First-principles data

Within r²SCAN, Cs3Ga4Al5 in I-4m2 is found to have a hole mass (in the ab plane) of 0.25 m_e and a hole mass (along c) of 1.1 m_e. La8Cu3O16 in P-1 was studied in r²SCAN, where its hole mass (along a) equals 1.3 m_e, its hole mass (at 2° from the normal to the ac plane) equals 2.3 m_e and its hole mass (at 3° from the normal to the ab plane) equals 6.8 m_e. AgCu2HS2O10 in C2/m was studied in r²SCAN, where its hole mass (along b) equals 3.2 m_e, its hole mass (at 12° from c) equals 3.3 m_e and its hole mass (at 12° from the normal to the bc plane) equals 8.3 m_e. Na6Be8O11 in P-1 was studied in r²SCAN, where its hole mass (at 16° from c) equals 2.5 m_e, its hole mass (at 24° from [1−1−1]) equals 6.8 m_e and its hole mass (at 24° from the normal to the bc plane) equals 16 m_e. Within r²SCAN+rVV10, RbNaAgSb in P2_1/m is found to have a hole mass (at 5° from a) of 0.81 m_e, a hole mass (at 5° from the normal to the ab plane) of 1.1 m_e and a hole mass (along b) of 2.0 m_e. Within r²SCAN+rVV10, C15H18N2O5 in P-1 is found to have a hole mass (along a) of 8.1 m_e. Within r²SCAN, Li2AcInO4 in I-42m is found to have a hole mass (in the ab plane) of 3.7 m_e and a hole mass (along c) of 4.1 m_e. K3La3ZrSe8 in R-3m was studied in r²SCAN+rVV10, where its hole mass (in the ab plane) equals 0.79 m_e and its hole mass (along c) equals 5.9 m_e.